First-principles data

Formula & Case & Theory & Effective coordination number of La & Mean bond length of La [Å] & Effective coordination number of Hf & Mean bond length of Hf [Å] & Effective coordination number of V & Mean bond length of V [Å] \\
\hline
monoclinic P21/c HfO2 co-doped with La (3.12%) and V (3.12%) on the cation sublattice & zero pressure, one Hf30LaVO64 SQS & r²SCAN+rVV10 & 6.7 & 2.344 & 6.7 & 2.127 & 4.2 & 1.851 \\